interstitial H in amorphous InGaZnO4, mean over samples by HISS (remark: a learned potential made the glass; the activation energy is too high, to judge by measurements) => long-range Em from the lowest-energy site in the +1 charge state 1.49 eV
an O vacancy in amorphous In-Ga oxide (In:Ga = 3:1), 180-atom sample no. 2 by DD-PBE0 (remark: a learned potential made the glass; not checked against measurements) => long-range Em from the lowest-energy site in the +2 charge state 1.76 eV
oxygen vacancy in amorphous mixed In–Ga oxide, metal ratio In:Ga = 2:1, 180-atom cell, configuration 3 by DFT-HSE06 (remark: a learned potential made the glass; not checked against measurements) => long-range Em from the lowest-energy site in the +2 charge state 1.34 eV
H_i in a-Ga-Zn-O (Ga:Zn = 1:5), 150-atom cell, configuration 3 by DD-PBE0 (remark: a learned potential made the glass; the activation energy is too high, to judge by measurements) => long-range Em from the lowest-energy site in the +1 charge state 1.07 eV
interstitial H in amorphous In-Ga-Zn-O with an In:Ga:Zn atomic ratio of 5:1:3, 168-atom cell, configuration 5 by HISS (remark: a learned potential made the glass; the activation energy is too high, to judge by measurements) => long-range Em from the lowest-energy site in the +1 charge state 1.65 eV
an O vacancy in amorphous In-Ga oxide (In:Ga = 1:2), 180-atom sample no. 2 by DFT-r2SCAN (remark: a learned potential made the glass; not checked against measurements; corrected for the glass's own relaxation) => long-range Em from the lowest-energy site in the +2 charge state 1.39 eV
an O vacancy in amorphous In-Ga-Zn oxide (In:Ga:Zn = 2:1:3), 162-atom sample no. 4 by DFT-HSE06 (remark: a learned potential made the glass; not checked against measurements; corrected for the glass's own relaxation) => long-range Em from the lowest-energy site in the +2 charge state 1.69 eV
H_i in a-In-Zn-O (In:Zn = 2:1), 168-atom cell, configuration 7 by HISS (remark: a learned potential made the glass; the activation energy is too high, to judge by measurements; the highest saddle's energy is only estimated) => long-range Em from the lowest-energy site in the +1 charge state 1.43 eV
H_i in a-In-Zn-O (In:Zn = 1:2), 156-atom cell, configuration 4 by HSE06 (relaxed in HSE06) (remark: a learned potential made the glass; the activation energy is too high, to judge by measurements) => long-range Em from the lowest-energy site in the +1 charge state 1.20 eV
interstitial H in amorphous In-Ga-Zn-O with an In:Ga:Zn atomic ratio of 3:2:1, 174-atom cell, configuration 5 by DFT-HSE06 (remark: a learned potential made the glass; the activation energy is too high, to judge by measurements) => long-range Em from the lowest-energy site in the +1 charge state 1.02 eV
oxygen vacancy in 1:2:1 amorphous In-Ga-Zn oxide (In:Ga:Zn cation ratio), 171-atom cell, configuration 6 by HSE06 (relaxed in HSE06) (remark: a learned potential made the glass; not checked against measurements) => long-range Em from the lowest-energy site in the +2 charge state 1.44 eV
H interstitial defect in amorphous Ga2O3, 180-atom cell, configuration 7 by DFT-r2SCAN (remark: a learned potential made the glass; the activation energy is too high, to judge by measurements) => long-range Em from the lowest-energy site in the +1 charge state 1.25 eV